We ran rev-vdW-DF2 on the band of the antisymmetric C-H stretch of CH3 bonded to Si (6 modes per cell) at the reacting site before the step O-SiMe3* + AlCl3 → O-AlCl2* + SiMe3Cl (earlier: SiMe3(NMe2) binds at O-H and loses NMe2 as HNMe2) on α-cristobalite SiO2(101) with 4.9 single silanols per nm² (1.6 nm² cell) and found that its mean bond length ⟨r⟩ of the stretching bonds is 1.103 Å.
When the band of the antisymmetric C-H stretch of CH3 bonded to C (3 modes per cell) at the reacting site after the step O-H* + GaEt3 → O-GaEt2* + C2H6 on hydroxylated monoclinic HfO2(-111), with 2.3 terminal OH and 2.3 bridging OH per nm² (1.3 nm² cell) is calculated with rev-vdW-DF2 (remark: the product may have lower forms), the mean bond length ⟨r⟩ of the stretching bonds is 1.103 Å.